PBE predicts that Ta3Nb2VN6 (P321) (remark: doubtful: it includes the strain energy of another functional's geometry) has an energy of mixing from TaNbN2 and TaVN2 in the P321 structure of 1.277 meV/atom.